{"formula": "Fr2NaVF6 (francium sodium vanadium fluoride)", "sg": "C2/m, no. 12", "xc": "r2SCAN+U shifted to the HSE06 gap", "absorption threshold for vertical transitions at α = 1 μm⁻¹ [eV]": 7.07, "calculated blueshift of the absorption onset from the bandgap [eV]": 3.49, "absorption threshold for vertical transitions at α = 10 μm⁻¹ [eV]": 7.56, "α_direct at λ = 589 nm [per μm]": 0.00, "ideal solar cell efficiency η (thickness L = 0.5 μm, direct absorption) [%]": 0.1}